Calculated properties

Within r2SCAN, hexagonal Sc₅Au₃ (P6₃/mcm) is found to have a formation energy from the elements of -0.69 eV per atom.

LaPd6Te2 (I4mm) was studied in r2SCAN, where its formation energy from the elements equals -0.54 eV per atom.

orthorhombic BaAg₄S₃ (Cmcm) was studied in r2SCAN, where its formation energy from the elements equals -0.69 eV per atom.

hexagonal LaPt₆B₂ (P6/mmm) was studied in r2SCAN, where its formation energy from the elements equals -0.76 eV per atom.

Within r2SCAN, La2Pd3Ga5 (Ibam) is found to have a formation energy from the elements of -0.85 eV per atom.

LaCu3Rh4O12 (Im-3) was studied in r²SCAN+U, where its formation energy from the elements equals -1.33 eV per atom.

Within r2SCAN, monoclinic Ce₂PmSm₃N₆ (C2/m) is found to have a formation energy from the elements of -1.73 eV per atom.

orthorhombic Cr₂Ni₃B₆ (Amm2) was studied in r2SCAN, where its formation energy from the elements equals -0.28 eV per atom.

monoclinic NbMoGe₄ (C2/m) was studied in r2SCAN, where its formation energy from the elements equals -0.17 eV per atom.

Within r²SCAN+rVV10, orthorhombic K₂Se₅ (P2₁2₁2₁) is found to have a formation energy from the elements of -0.69 eV per atom.

tetragonal Ca₂Ni₅C₃ (P4/mbm) was studied in r2SCAN, where its formation energy from the elements equals -0.18 eV per atom.

Within r²SCAN+U, monoclinic Cs₃LiFeO₄ (Cc) is found to have a formation energy from the elements of -1.62 eV per atom.

Within r²SCAN+rVV10, Ge3TeSe2 (P21/m) is found to have a formation energy from the elements of -0.11 eV per atom.

tetragonal Mg₄Pd₅In (P4/mmm) was studied in r2SCAN, where its formation energy from the elements equals -0.69 eV per atom.

rhombohedral Ba₂PdPtGa₆ (R3̄m) was studied in r2SCAN, where its formation energy from the elements equals -0.62 eV per atom.

Within r2SCAN, monoclinic Sc₂Pd₃Zn₄ (C2/m) is found to have a formation energy from the elements of -0.61 eV per atom.

Li2VO2F2 (Cm) was studied in r²SCAN+U, where its formation energy from the elements equals -2.84 eV per atom.

Within r2SCAN, cubic Ca₂OsH₆ (Fm3̄m) is found to have a formation energy from the elements of -0.71 eV per atom.

Within r²SCAN+U, NaTl2UI8 (P2/m) is found to have a formation energy from the elements of -0.89 eV per atom.

Within r2SCAN, cubic Sc₃Mg₃Co (Fd3̄m) is found to have a formation energy from the elements of -0.03 eV per atom.

Within r2SCAN, monoclinic Mg₄Pd₄Si₃ (C2/c) is found to have a formation energy from the elements of -0.62 eV per atom.

Within r2SCAN, cubic La₁₂Ni₆Zn (Im3̄) is found to have a formation energy from the elements of -0.23 eV per atom.

hexagonal SrAlSi (P6₃/mmc) was studied in r2SCAN, where its formation energy from the elements equals -0.46 eV per atom.

Within r2SCAN, tetragonal Pt₃Si (P4/mbm) is found to have a formation energy from the elements of -0.47 eV per atom. In the lab, Pt3Si (phase not stated) shows a formation enthalpy of -211 kJ/mol, or -0.546 eV/atom (298 K).